Cr4SiN3 in P6_3/mmc; PBEsol (remark: not the ground state; doubtful); magnetic moment per atom: 0.3 μB/atom
Hf2Ti2O7 in C2/m; LDA (VWN); magnetic moment per atom: 0.2 μB/atom
Ni4Co2AuIn3 in Pm, +0.75% biaxial strain in the (001) plane; PBEsol; magnetic moment per atom: 0.4 μB/atom
vanadium(II) sulfide in P6_3mc; optPBE-vdW; magnetic moment per atom: 1.4 μB/atom